formula	space group	theory	remark	cell volume per atom [Å³/atom]
trigonal Al2Pt3Ni2Nb	P3m1, #156	PET-OMat-S (machine-learned potential)	-	14.7
MnAl2	P4/mmm	LDA	doubtful	15.0
hexagonal Al2Cu3Ta	P6_3/mmc, #194	PBEsol	-	13.5
CuNi2Se4	C2/m	r2SCAN	-	17.4
Cd3S2Se	R3m	PBEsol	-	25.8
trigonal ZrSrSeO6	P312, #149	PBEsol	-	13.9
orthorhombic Ir6NbTi5	Immm, #71	SevenNet-l3i5 (machine-learned potential)	-	15.4
monoclinic GaAlS2Te	Cc, #9	PBEsol	-	25.0